Calculated properties

Formula & Space group & Theory & Result \\
\hline
CaSnS₃ (calcium tin sulfide) & P2₁/c, #14 & r2SCAN+rVV10 & energy above the convex hull 110 meV/atom; cohesive energy per atom 4.18 eV atom⁻¹; mass density 3.26 g/cm³; formation enthalpy with spin-orbit coupling -1.195 eV atom⁻¹ \\
Ba4SiI3 & P2/c & r2SCAN+rVV10 & Drude plasma energy ħΩ_p 2.35 eV; rms Fermi velocity ⟨v_F²⟩^(1/2) 4.98 ×10⁵ m/s; electrical resistivity times electron MFP 45.6 ×10⁻¹⁶ Ω m²; minimum unscreened plasma frequency 2.26 eV; maximum plasma frequency 2.49 eV; ρ × λ (best axis) 39.8 ×10⁻¹⁶ Ω m² \\
SrPdAl₆ intermetallic & P4/mmm, #123 & r2SCAN meta-GGA & formation energy from the elements -0.42 eV atom⁻¹ \\
SrRhIrSi₂ (strontium rhodium iridium silicide) & I4̄m2, #119 & r2SCAN meta-GGA & interband part of Im ε(ω) at a photon energy of 3 eV 11; interband part of Im ε(ω) at a photon energy of 5 eV 6.2 \\